DFT results

formula & method & remark & rate per path of hopping along the step's foot (25 °C) [s⁻¹] & rate per path of hopping along the step's foot (100 °C) [s⁻¹] & rate per path of hopping along the step's foot (250 °C) [s⁻¹] & rate per path of hopping along the step's foot (400 °C) [s⁻¹] \\
\hline
lone Mo adatom at a step of V(110) whose edge runs along a close-packed row & transition-state theory on r²SCAN+rVV10 with PBEsol's prefactor & this method missed its lab check on barriers; the adatom is metastable, as it's lower once it enters or rearranges the surface; the program warned about an electronic state & 1.4e+08 & 9.6e+08 & 8.7e+09 & 3e+10 \\
a single Cu adatom at a close-packed step of Pt(100) & transition-state theory on PBEsol with r²SCAN+rVV10's prefactor & the same calculation in r2SCAN+rVV10 missed its lab check on barriers & 290 & 34000 & 7.7e+06 & 1.6e+08 \\
a single Ru adatom at a B step (with a triangular microfacet) of Hf(0001) & transition-state theory on PBEsol & the same calculation in r2SCAN+rVV10 missed its lab check on barriers; the adatom is metastable, as it's lower once it enters or rearranges the surface; only a scale, as the barrier is under 3 kT & 1.6e+11 & 2.7e+11 & 5.2e+11 & 7.5e+11 \\
a single In adatom at a B step (with a triangular microfacet) of Ru(0001) & transition-state theory on r²SCAN+rVV10 with PBEsol's prefactor & this method missed its lab check on barriers; the slab's magnetism may be an artefact & 1e+07 & 1.2e+08 & 1.8e+09 & 8.3e+09 \\